r2SCAN meta-GGA gives norsethite barium magnesium carbonate (No. 166) a distance to the next valence band of 0.13 eV.

r²SCAN+rVV10 predicts that C$_{5}$H$_{6}$ClN$_{3}$O$_{3}$ (No. 14) has a distance to the next valence band of 0.00 eV.

r2SCAN meta-GGA predicts that K$_{4}$Ge$_{2}$O[B$_{4}$O$_{8}$(OH)]$_{2}$ (No. 15) has a distance to the next valence band of 0.00 eV.

r²SCAN+rVV10 predicts that PmBiO$_{2}$Br$_{2}$ (No. 99) has a distance to the next valence band of 0.41 eV.

r²SCAN+rVV10 predicts that HgInPSe (R3m) has a distance to the next valence band of 0.00 eV.

r²SCAN+rVV10 predicts that C$_{11}$H$_{14}$N$_{4}$O$_{7}$ (No. 2) has a distance to the next valence band of 0.30 eV.

r2SCAN meta-GGA gives Ho$_{4}$Si$_{2}$O$_{7}$S$_{3}$ (No. 141) a distance to the next valence band of 0.03 eV.

r2SCAN meta-GGA predicts that K$_{4}$Na$_{2}$Si$_{6}$O$_{15}$ (No. 15) has a distance to the next valence band of 0.00 eV.

r2SCAN meta-GGA predicts that CuRhSe$_{2}$ (No. 11) has a distance to the next valence band of 0.07 eV.

r2SCAN meta-GGA predicts that Y$_{3}$TaO$_{7}$ (No. 2) has a distance to the next valence band of 0.01 eV.

r²SCAN+rVV10 predicts that CdSbCl (Ima2) has a distance to the next valence band of 1.29 eV.

r2SCAN meta-GGA predicts that LiAl$_{2}$SbO$_{6}$ (No. 146) has a distance to the next valence band of 0.00 eV.

r²SCAN+rVV10 gives RbNaTe5 (Cm) a distance to the next valence band of 1.05 eV.

r²SCAN+rVV10 predicts that BaIn$_{2}$P$_{2}$ (No. 14) has a distance to the next valence band of 0.19 eV.

r2SCAN meta-GGA gives AgBiS$_{2}$ (silver bismuth sulfide) (No. 166) a distance to the next valence band of 0.59 eV.

r2SCAN meta-GGA gives atacamite-type Cd$_{2}$(OH)$_{3}$Cl a distance to the next valence band of 0.06 eV.

r²SCAN+rVV10 gives Ca$_{2}$AsCl (No. 15) a distance to the next valence band of 0.16 eV.

r2SCAN meta-GGA gives RhPS (No. 198) a distance to the next valence band of 0.00 eV.

r2SCAN meta-GGA gives Na$_{2}$BaAl$_{4}$Si$_{4}$O$_{16}$ (No. 45) a distance to the next valence band of 0.00 eV.

r²SCAN+rVV10 gives ordered Cs$_{1.5}$Rb$_{0.5}$AuBi (No. 6) a distance to the next valence band of 0.59 eV.

r2SCAN meta-GGA gives Rb$_{2}$Bi$_{2}$Ga$_{2}$O$_{7}$ (No. 164) a distance to the next valence band of 0.00 eV.

r²SCAN+rVV10 predicts that Rb$_{2}$YBiS$_{4}$ (No. 10) has a distance to the next valence band of 0.56 eV.

r²SCAN+rVV10 predicts that K$_{4}$Y$_{3}$ScSe$_{8}$ (No. 166) has a distance to the next valence band of 0.00 eV.

r2SCAN meta-GGA predicts that SrLa$_{2}$O$_{4}$ (No. 62) has a distance to the next valence band of 0.00 eV.